The reaction GeH4 → GeH3* + H* (with the H going to the surface's O, opening one of the surface's Si-O bonds) on methylated a-SiO2 representing SiOCH, with surface densities of 2.8 nm⁻² for Si-CH3 and 1.4 nm⁻² for OH (1.45 nm² of surface per supercell) was studied in HSE06-D3(BJ)//r2SCAN+rVV10 (remark: r2SCAN+rVV10 missed its lab check on barriers; a lower path may exist; one patch of a glass that a learned potential made; the slab may have a lower form), where its activation barrier relative to the adsorbed state equals 2.82 eV and its transition-state energy referenced to the reactants at infinite separation equals 2.42 eV.